Within r2SCAN, an O-site vacancy (V(O)) in rutile TiO2 (P4_2/mnm, tetragonal) (charge state +2) is found to have a mean QTAIM charge q(Ti) of 2 atoms 2.2 Å from the centre of the defect of 2.27 e, a Bader charge of one Ti atom 2.3 Å from the defect center of 2.27 e, a Bader charge of one O atom 2.4 Å from the defect center of -1.20 e, a mean QTAIM charge q(O) of 8 atoms 2.7 Å from the centre of the defect of -1.18 e, a mean QTAIM charge q(O) of 2 atoms 2.9 Å from the centre of the defect of -1.16 e and a mean QTAIM charge q(O) of 2 atoms 3.3 Å from the centre of the defect of -1.16 e.
Within r2SCAN, a Ti atom (bonded to 5 N at 2.06 to 2.13 Å; 2.2 Å from the defect's centre; 2.1 Å into the electrode from the electrode's outer plane) at an N vacancy (4.2 Å into the electrode from the electrode's outer plane) in a stack of (010)-oriented monoclinic HfO2 between two (001)-oriented TiN electrodes with O added at an areal density of 3.7 nm⁻² (remark: one small model of the interface) is found to have a Bader atomic charge QB(Ti) in the electronic ground state of 1.60 e.
Within r2SCAN on r2SCAN+rVV10 geometries, a surface Ti atom (bonded to 5 N, and to Cl of the adsorbate; 0.1 Å below the adsorbate-free surface's top heavy atom; one of 2 alike) beside the adsorbed product of the step HfCl3* → HfCl2* + Cl* (earlier: HfCl4 dissociates at its bond to Cl) on pristine TiN (100) facet (adsorbed at a surface density of 0.86 × 10¹⁴ per cm²) (remark: the product may have lower forms) is found to have a Bader effective charge of titanium in the ground state of 1.80 e and a Q_Bader of Ti (final state, incl. core-hole charge) of 1.43 e.
A surface Ti atom (bonded to 7 Si, and to N of the adsorbate; level with the adsorbate-free surface's top heavy atom) beside intact adsorbed N2O on clean C54 TiSi2(001) surface (adsorbed at a surface density of 0.64 × 10¹⁴ per cm²) was studied in r2SCAN on r2SCAN+rVV10 geometries (remark: the thin slab distorts; the surface is metastable, as it has a lower form; at best metastable, as a reacted form is lower), where its Bader effective charge of titanium in the ground state equals 1.37 e and its Q_Bader of Ti (final state, incl. core-hole charge) equals 0.97 e.